Calculated properties

* In5AlN6 [P2/m]: DFT-PBEsol average volume per atom 11.9 Å^3/atom
* Nb1 S8 Sn2 W1 [Cm]: optB86b-vdW average DOS within approximately ±0.4 eV of the Fermi level 0.373 states/eV per atom
* Al8Te4SeS3, neutral Se-on-Te antisite (site 1 of 2) in a sheet, 32-atom cell: MS2 electron affinity χ 3.80 eV
* Ca4HfZr3S12 [Pm]: DFT-PBEsol conduction-band effective mass 0.51 mₑ
* Si5GeN8 [I-4]: DFT-r2SCAN bulk elastic modulus 264 GPa
* (110) Ge1 O4 Si1 surface [C222<sub>1</sub>], film 15.2 angstroms in thickness: DFT-PBEsol (remark: doubtful: it includes the strain energy of another functional's geometry) surface energy σ 0.89 J m⁻²
* Hf1 Mo1 N2 [P-6m2]: DFT-PBEsol average DOS within approximately ±0.4 eV of the Fermi level 0.285 states/eV per atom
* wurtzite AlN [P63mc], (10-10) surface, 10.8 Å film: DFT-PBEsol mean distance to the closest neighbouring atom 1.840 angstrom, distance between the top and bottom atomic planes of the slab 8.899 angstrom, shortest interatomic distance d<sub>min</sub> 1.768 angstrom
* LiSbTi2O6 [R3]: DFT-PBE average volume per atom 11.8 Å^3/atom
* S2 Ta1 [R-3m], free-standing 2D crystal, 1 monolayer: PBE+D3(BJ) mean distance to the closest neighbouring atom 2.472 angstrom, vertical height h between the lowest and highest atoms 3.088 angstrom, lattice parameter along the a axis 3.344 angstrom
* wurtzite AlSb [P6<sub>3</sub>mc]: PBE0@PBE computed E<sub>g</sub> 2.25 eV; vs experiment: AlSb (zincblende, F-43m): band gap = 1.62 eV
* Al2 Ru1 [I4/mmm]: DFT-PBE average volume per atom 14.0 Å^3/atom
* As2 In5 P3 [I-4m2]: PET-OMat-S (machine-learned potential) Hill-averaged shear modulus G<sub>H</sub> 28.98 GPa, VRH Young's modulus 73.71 GPa, elastic tensor component C<sub>11</sub> 99.08 GPa, elastic tensor component C<sub>12</sub> 21.60 GPa, elastic tensor component C<sub>13</sub> 41.05 GPa, elastic tensor component C<sub>33</sub> 78.51 GPa
* As1 In4 N3 [P-43m], nitrogen-site phosphorus, substituted fraction x = 1/12: DFT (LDA) (remark: doubtful: it includes the strain energy of another functional's geometry) substitution energy -0.24 eV
* Cl1 Y1 [R-3m], free-standing 2D crystal, 1 monolayer: vdW-DF-C09 formation energy from the elements -1.67 eV/atom
* (11-20) Al2 Ga3 P5 surface [R3m], film 5.8 angstroms in thickness: PET-OMat-S+D3(BJ) (machine-learned potential) surface energy σ 1.12 J m⁻²
* ZrGeO4 [Cmmm], (010) surface, 16.7 Å film: DFT-PBE (remark: doubtful: it includes the strain energy of another functional's geometry) surface energy σ 1.01 J m⁻²
* Ga2PAs, (100) film, about 8 Å thick ({11-20} on the underlying hexagonal axes): HSE06@PBE computed E<sub>g</sub> 2.20 eV
* In2AlSbAs2 [P3m1]: DFT-HSE06 computed E<sub>g</sub> 0.17 eV
* ZrTa2C3 [P-3m1]: DFT-PBEsol average DOS within approximately ±0.4 eV of the Fermi level 0.279 states/eV per atom
* Al4 N6 Sc1 Y1 [Cm]: WC (remark: doubtful: it includes the strain energy of another functional's geometry) formation energy from the elements -1.57 eV/atom
* PbCdSeTe [R3m], Sb substituting for Te, 1 in 7: DFT-PBEsol (remark: doubtful: it includes the strain energy of another functional's geometry) substitution energy 1.14 eV
* BiSbSTe2 [R3m], sheet, 3 layers: HSE03 (remark: doubtful: the gap is so narrow that the bands may be crossed or inverted) computed lowest direct bandgap 0.143 eV
* rhombohedral Bi [R-3m], (11-20) surface, 4.5 Å film: DFT-PBEsol surface energy σ 0.33 J m⁻²; vs experiment: Bi (phase not stated): mean surface energy = 0.55 J/m² (523 K)
* Mo1 O4 Si1 [Cmmm]: DFT-PBE (remark: doubtful: it includes the strain energy of another functional's geometry) formation energy from the elements -2.12 eV/atom
* Mo1 Nb1 Te4 [P-6m2], molybdenum-site iron, substituted fraction x = 1/4: DFT-r2SCAN average DOS within approximately ±0.4 eV of the Fermi level 0.524 states/eV per atom, degree of spin polarisation around E<sub>F</sub> 19.80 %, total magnetic moment per cell 1.712 μ_B, maximum local spin moment 2.761 μ_B
* Sb4 Se3 Te3 [P2/m], free-standing 2D crystal, 2 layers thick: HSE03 computed E<sub>g</sub> 0.40 eV; vs experiment: bulk Sb2Se1.5Te1.5 (alloy): optical gap = 0.09 eV (optical properties)
* (110) W surface, film 11.3 angstroms in thickness: revPBE workfunction 4.40 eV; vs experiment: work function = 5.3 eV (single crystal, (110) face, Richardson work function, from slope of Richardson plot, thermionic emission)
* (11-20) As2 Ca1 Zn2 surface [P-3m1], film 8.4 angstroms in thickness: HSE06@PBE VBM depth below vacuum 4.57 eV
* S2 Se1 Sn2 Te1 [P1], neutral selenium-on-tin antisite (site 3 of 4), simulation box of 24 atoms: rVV10 mean outward relaxation of the nearest neighbours around the defect 0.005 angstrom, maximum host-atom displacement Δr<sub>max</sub> 0.099 angstrom
* Ga4 S1 Se3 [P3m1], gallium-site iron (site 6 of 8), substituted fraction x = 1/24: PBE+D3(BJ) substitution energy 1.61 eV
* S [P3<sub>1</sub>21]: PBE+D4 conduction-band effective mass 1.13 mₑ